Calculated properties

## hexagonal BN, O–H defect pair (O_N–H_i), at the measured lattice, charge +1, spin 1/2, about Cs symmetry, nucleus: H with 1 B at 1.35 Å, part of the defect and with the most spin
hybrid DFT (HSE06) results
¹H A-tensor principal component of least magnitude: 734 MHz
¹H principal hyperfine coupling constant (intermediate in magnitude): 736 MHz
largest-magnitude eigenvalue of A(¹H): 775 MHz